crystal & case & method & remark & alloy formation energy referenced to the corresponding HfZrS$_4$ and HfZrSe$_4$ sheets [meV atom⁻¹] \\
\hline
HfZrSe3S & sheet & DFT (PBE) & doubtful: it includes the strain energy of another functional's geometry & -0.744 \\